Calculated properties

* barium titanium oxide (BaTi4O9) [Pmmn]: DFT-r2SCAN electron Frohlich coupling 3.94, electron polaron binding 309 meV, electron polaron mass 7.6 m_e
* Al5C3N [P6_3mc]: DFT-r2SCAN electron Frohlich coupling 0.670, electron polaron binding 59 meV, electron polaron mass 0.44 m_e
* CaTaSbO6 [P-31c]: DFT-r2SCAN electron Frohlich coupling 3.16, electron polaron binding 217 meV